{"formula": "tetragonal PbHgSSe", "sg": "#123", "xc": "HSEsol", "calculated E_gap [eV]": 0.00}
{"formula": "monoclinic Pb2SbTaS6", "sg": "#12", "xc": "SevenNet-l3i5 (machine-learned potential)", "ΔH_f [eV atom⁻¹]": -0.52}